Computed values

Cd2Zn5S5Se2 (R3m), Cl substituting for S (site 4 of 5), 1 in 15
functional: MACE-MPA-0 (machine-learned potential)
substitution energy: -0.10 eV